At the r2SCAN+rVV10 level, P-3m1 La2O3(0001) on P42/mnm TiO2(110), fit 2 shows a work of separation of 1.59 J/m², a shortest distance across of 1.78 Å and an interface dipole of -1.07 eV.

At the r2SCAN+rVV10 level, P212121 BeO2H2(001)/P63mc CuI(10-10) shows a work of separation of 0.143 J/m², a shortest distance across of 2.10 Å and an interface dipole of -0.779 eV.

According to r2SCAN+rVV10, Fm-3m TiN(100)/Pna21 BiInO3(110) (remark: this method failed a lab check: work of separation) has a work of separation of 1.28 J/m².

At the r2SCAN with HSE06 band edges level, a film of Sm on In2AsP(001) (remark: this method failed a lab check: a barrier's change between two contacts on one III–V crystal; this method failed a lab check: a barrier's change between two nitrides or other such compounds on Si or Ge; 4f levels left out) shows an electron barrier of -0.254 eV and a hole barrier of 1.00 eV.